TaSTe [R3m], two-dimensional (2D) nanosheet, number of layers: 1 / revPBE (remark: doubtful) / E_vac − EF: 4.7 eV
Ta2TiC3 [P-3m1], (10-10) surface, 10.8 Å film / PBEsol / E_vac − EF: 4.4 eV